Task: estimate the DFT-PBEsol result for tetragonal ordered Zr0.25Ti0.75N (P4/mmm).
Answer: ρ 6.020 g/cm3, mean nearest-neighbour distance 2.087 Å, unit cell dimension a 3.055 Å, lattice parameter c 8.595 Å and mean distance d_avg of the 6 nearest atoms from the Zr site 2.181 Å